(001) orthorhombic Mn5As4 surface (space group Cmc21, #36) / r2SCAN meta-GGA / surface energy: 0.80 J/m²
(103) tetragonal PbCdBr4 surface (space group I41/a, #88) / r²SCAN+rVV10 / surface energy: 0.28 J/m²
(210) tetragonal Ti6GeSi surface (space group P-4, #81) / r2SCAN meta-GGA / surface energy: 1.93 J/m²
(100) orthorhombic LiBa3BiTe2 surface (space group Cmce, #64) / r²SCAN+rVV10 / surface energy: 0.37 J/m²
(110) full-Heusler Co2MnAl surface / r2SCAN meta-GGA / surface energy: 2.36 J/m²
C14 Laves phase KAu2 (space group P63/mmc), (10-13) surface / r2SCAN meta-GGA / surface energy: 0.46 J/m²
MnFe5Al2 (space group P-4m2), (111) surface / r2SCAN meta-GGA / surface energy: 1.91 J/m²
Li5Mg2Cd2ZnTe5Br5 (space group Pmn21), (110) surface / r2SCAN meta-GGA / surface energy: 0.27 J/m²
(111) tetragonal Na7Li surface (space group P4/nmm, #129) / r2SCAN meta-GGA / surface energy: 0.26 J/m²
(11-1) monoclinic Zn2InAlAs2S2 surface (space group P21, #4) / r2SCAN meta-GGA / surface energy: 0.59 J/m²
(100) orthorhombic ZrSn2N4 surface (space group Imma, #74) / r²SCAN+rVV10 / surface energy: 2.05 J/m²
Pb3Hf2O10 (space group Pca21), (100) surface / r2SCAN meta-GGA / surface energy: 1.22 J/m²
(111) orthorhombic LaNbO4 surface (space group Pbcn, #60) / r²SCAN+rVV10 / surface energy: 0.88 J/m²
(10-1) monoclinic Tl2CS3 surface (space group C2/c, #15) / r²SCAN+rVV10 / surface energy: 0.27 J/m²
(013) orthorhombic CeThZr4N8 surface (space group Amm2, #38) / r2SCAN meta-GGA / surface energy: 1.32 J/m²
(120) orthorhombic CuNi4O5 surface (space group Pnnm, #58) / r²SCAN+U / surface energy: 1.27 J/m²
(10-11) NiAs-type NiTe surface (space group P63/mmc, #194), no spin / r2SCAN meta-GGA / surface energy: 0.25 J/m²
Mn4ScN5 (space group C2/m), (31-2) surface / r2SCAN meta-GGA / surface energy: 0.92 J/m²
(01-11) trigonal Ca2Y2CuAu3Si4 surface (space group P-3m1, #164) / r2SCAN meta-GGA / surface energy: 1.07 J/m²
Mg2ZnBeTe4 (space group I-4), (103) surface / r2SCAN meta-GGA / surface energy: 0.47 J/m²
NiRh2 (space group Immm), (013) surface / r2SCAN meta-GGA / surface energy: 2.04 J/m²
(001) orthorhombic WPt2 surface (space group Cmcm, #63) / r2SCAN meta-GGA / surface energy: 2.09 J/m²
(21-30) hexagonal Y4GaN3 surface (space group P63/mmc, #194) / r2SCAN meta-GGA / surface energy: 1.46 J/m²
(110) cubic Nb2VAl surface (space group Fm-3m, #225) / r²SCAN+rVV10 / surface energy: 2.32 J/m²